Task: estimate the HSE06 ΔSCF on r2SCAN+rVV10 geometries result for a C atom (in C9H23HfN3; bonded to H, N and C) of the adsorbed product of the step O-Hf(NEtMe)3* + H → O-Hf(NEtMe)2(NMeCHMe)* + H2 (earlier: Hf(NEtMe)4 binds at O-H and loses NEtMe as HNEtMe) on hydroxylated α-cristobalite SiO2(101) (single silanols, 4.9 OH/nm²) (surface coverage 0.61 nm⁻²) (remark: not checked against measurements; the product may have lower forms; about the mean of a spin-split line).
Answer: C 1s binding energy shift relative to C bonded to 2 H, N and C in gas-phase Hf(NEtMe)4 -1.02 eV

Q: What does r2SCAN ΔSCF on r2SCAN+rVV10 geometries give for a C atom (bonded to H and 2 C, and to Ru of the surface; one of 2 alike) of intact adsorbed pyridine on bare Ru(0001) slab (surface coverage 0.99 nm⁻²) (remark: not checked against measurements)?
A: The core-level C 1s binding-energy shift (relative to C bonded to H and 2 C in gaseous pyridine, 1.39 and 1.39 Å from its heavy neighbours, after adding the adsorbate-free surface's work function) is -1.41 eV, the initial-state part of the C 1s shift (relative to C bonded to H and 2 C in gaseous pyridine, 1.39 and 1.39 Å from its heavy neighbours, after adding the adsorbate-free surface's work function) is 1.48 eV and the final-state (screening) part of the C 1s shift (relative to C bonded to H and 2 C in gaseous pyridine, 1.39 and 1.39 Å from its heavy neighbours, after adding the adsorbate-free surface's work function) is -2.89 eV.

Q: What does r2SCAN ΔSCF on r2SCAN+rVV10 geometries give for a C atom (in C9H9O3Ru; bonded to 3 H and C) of the adsorbed product of the step Ru(dmbd)(CO)3 → C9H9O3Ru* + H* (Ru(dmbd)(CO)3 dissociates at a C-H bond of one of the diene's methyls; dmbd = 2,3-dimethylbutadiene) on bare Pt(111) slab (surface coverage 0.94 nm⁻²) (remark: not checked against measurements; the program warned about the relaxation's electronic state; the product may have lower forms)?
A: The core-level C 1s binding-energy shift (relative to C bonded to 3 H and C in gaseous Ru(dmbd)(CO)3, after adding the adsorbate-free surface's work function) is -1.11 eV, the initial-state part of the C 1s shift (relative to C bonded to 3 H and C in gaseous Ru(dmbd)(CO)3, after adding the adsorbate-free surface's work function) is 1.11 eV and the final-state (screening) part of the C 1s shift (relative to C bonded to 3 H and C in gaseous Ru(dmbd)(CO)3, after adding the adsorbate-free surface's work function) is -2.22 eV.

Task: estimate the PBEsol ΔSCF on r2SCAN+rVV10 geometries result for a C atom (in C6H6N; bonded to H and 2 C; one of 4 alike) of the adsorbed product of the step OH* + aniline → NHPh* + H2O on hydroxylated (-111) face of monoclinic-phase ZrO2 bearing 4.5 bridging OH groups per square nanometer (surface coverage 0.75 nm⁻²) (remark: not checked against measurements; the product may have lower forms).
Answer: core-level C 1s binding-energy shift (relative to C bonded to H and 2 C in gaseous aniline, 1.39 and 1.40 Å from its heavy neighbours) -1.09 eV

Task: estimate the r2SCAN ΔSCF on r2SCAN+rVV10 geometries result for a C atom (in C4F6; bonded to 2 F and 2 C; one of 2 alike) of reacted octafluorocyclobutane (split into C4F6 (on Ti) and 2 × F (on Ti)) on clean (100) surface of TiN (surface coverage 0.86 nm⁻²) (remark: not checked against measurements; other products may be lower).
Answer: core-level C 1s binding-energy shift (relative to C bonded to 2 F and 2 C in gaseous C4F8, after adding the adsorbate-free surface's work function) -3.20 eV, initial-state part of the C 1s shift (relative to C bonded to 2 F and 2 C in gaseous C4F8, after adding the adsorbate-free surface's work function) -0.66 eV and final-state (screening) part of the C 1s shift (relative to C bonded to 2 F and 2 C in gaseous C4F8, after adding the adsorbate-free surface's work function) -2.54 eV

Q: What does RPBE ΔSCF on r2SCAN+rVV10 geometries give for a C atom (bonded to O and Co, and to O of the surface) of intact adsorbed CoCp(CO)2 on Ir(111), with a quarter layer of O in fcc hollows (2×2) (coverage 0.98 per nm²) (remark: not checked against measurements; partly dissociated, with a bond stretched by over 18%; at best metastable, as a reacted form is lower; a bond of the surface opens)?
A: The ΔE_B(C 1s) relative to C bound to O and Co in CoCp(CO)2 gas after adding Φ of the adsorbate-free surface is -0.94 eV.

Q: What does PBEsol ΔSCF on r2SCAN+rVV10 geometries give for a C atom (in C7H13N2Zr; bonded to 3 H and N; one of 2 alike) of the adsorbed product of the step N-Zr(C5H5)(NMe2)2* + NH3 → N-Zr(C5H5)(NH2)(NMe2)* + HNMe2 (earlier: ZrCp(NMe2)3 binds at N-H and loses NMe2 as HNMe2) on (0001) surface of β-Si3N4 with NH2 and NH coverages of 6.0 and 6.0 nm⁻² (surface coverage 0.67 nm⁻²) (remark: not checked against measurements; the product may have lower forms)?
A: The C 1s XPS peak shift on the binding-energy scale, referenced to the C site bonded to 3 H and N in the gas-phase ZrCp(NMe2)3 precursor is -1.19 eV.

Task: estimate the r2SCAN ΔSCF on r2SCAN+rVV10 geometries result for a C atom (in C9H24HfN3; bonded to 2 H, N and C; one of 3 alike) of the adsorbed product of the step O-H* + Hf(NEtMe)4 → O-Hf(NEtMe)3* + HNEtMe on hydroxylated monoclinic HfO2 (-111) facet with 2.3 terminal OH and 2.3 μ-OH groups per nm² (surface coverage 0.76 nm⁻²) (remark: not checked against measurements; the product may have lower forms).
Answer: C 1s binding energy shift relative to C bonded to 2 H, N and C in gas-phase Hf(NEtMe)4 -0.46 eV, initial-state part of the C 1s shift (relative to C bonded to 2 H, N and C in gaseous Hf(NEtMe)4) 0.65 eV and final-state (screening) part of the C 1s shift (relative to C bonded to 2 H, N and C in gaseous Hf(NEtMe)4) -1.11 eV